First-principles data

compound & system & method & remark & result \\
\hline
amorphous oxide with a metal composition of In:Ga:Zn = 3:2:1 & O atom (bonded to 3 Ga; 3.71 Å from the defect) at an O vacancy (charge +2; the missing O was bonded to 4 In; nearest metals In at 2.4 Å, In at 2.6 Å, In at 2.6 Å, In at 2.7 Å and Ga at 3.8 Å) & r2SCAN & such values missed their lab check; a learned potential made the glass & quadrupole coupling C_Q of ¹⁷O 5.61 MHz; field-gradient asymmetry η 0.35 \\
SiH$_{3}$ adsorbate on the CoSi(100) slab with mixed Co–Si termination and a pre-existing Cl adlayer of 8.5 atoms/nm² & 1.17 nm² of surface per periodic cell & optB88-vdW//rev-vdW-DF2 & the same calculation in rev-vdW-DF2 missed its lab check on clean surfaces; the surface itself rearranges & formation energy (against SiH4(g) and H2(g)) 0.25 eV; change in adsorption energy from the clean surface (positive if weaker) 1.27 eV \\
Si dangling bond (backed by three N) with added Cl near the interface of SiO2 on Si3N4 & 6.8 Å into the a-Si$_{3}$N$_{4}$ from interface 1 & HSE06 & one site in one model; the site was built around H, so may be tight; a lower structure may be missing; not checked against measurements & passivation reaction energy (negative if exothermic) exchanging atoms with Cl2 molecules (Fermi level at mid-gap of amorphous Si3N4) -0.84 eV; passivation reaction energy (negative if exothermic) from HCl, releasing 1/2 H2 (Fermi level at mid-gap of amorphous Si3N4) 0.14 eV \\
gaseous InCl2(NHMe2) & name: dichloro(dimethylamine)indium & ωB97M-V//ωB97X-D3(BJ) & not checked against measurements & adiabatic electron affinity 2.67 eV \\
amorphous Ta2O5 with 4.7 OH per nm² & MoO2Cl2 adsorbed on a full inhibitor layer of ethanol (bound by EtOH + OH* → C2H5O* + H2O; 4.7 per nm²), 1.27 nm² cell & transition-state theory on ωB97M-V//r2SCAN+rVV10 & not checked against measurements; one patch of a glass that a learned potential made; the slab has a lower form; with estimated vibrations & Arrhenius activation energy of molecular desorption (400 °C) 0.97 eV; log10 of the rate constant of molecular desorption in s⁻¹ (250 °C) 9.5; log10 of the rate constant of molecular desorption in s⁻¹ (400 °C) 11.6; log10 of the rate constant of molecular desorption in s⁻¹ (550 °C) 12.9 \\
amorphous InGaZnO4 (cooled at 270 K/ps) & O atom (neighbours Zn at 1.92 Å (which has 4 O), Zn at 1.95 Å (4 O), Zn at 1.99 Å (4 O), Zn at 2.03 Å (4 O); 3.13 Å from the defect) at an O vacancy (charge +2; the missing O was bonded to 2 In and 2 Zn; nearest metals In at 2.2 Å, In at 2.4 Å, Zn at 2.7 Å, Zn at 2.9 Å and Zn at 3.1 Å), 1 eV broadening, energy scale calibrated to ZnO's measured peak & LAK with a full core hole on r2SCAN geometries & not checked against measurements; a learned potential made the glass & peak cross-section of the O K-edge absorption (1st of 2 peaks) 1.51 Mb; peak cross-section of the O K-edge absorption (2nd of 2 peaks) 0.42 Mb \\
chlorine atom replacing bismuth in a free-standing BiOCl monolayer & - & dielectric-dependent range-separated hybrid r2SCAN & the same atoms are lower as another defect; such values missed their lab check & transition level above valence band (0/-2) 2.14 eV; transition level below conduction band (0/-2) 2.79 eV; transition level relative to the vacuum level (0/-2) -6.66 eV \\
freestanding (101)-oriented tetragonal Hf$_{0.5}$Zr$_{0.5}$O$_{2}$ (P42/nmc) thin film with a thickness of 6 cation layers & indexed on a 3.6 × 3.6 × 5.2 Å cell, Hf and Zr in alternate planes, bare, doped with 2 N for O and 1 O vacancy per 45 Å² cell, dopants in the outermost cation layer & r2SCAN+rVV10 & not checked against measurements; the doped film is only metastable; the k-mesh can miss a band edge & ionisation energy (face near the dopants) 6.32 eV; ionisation energy (far face) 6.12 eV; electron affinity (face near the dopants) 2.97 eV; electron affinity (far face) 2.77 eV; calculated band gap (counting any surface states) 3.4 eV \\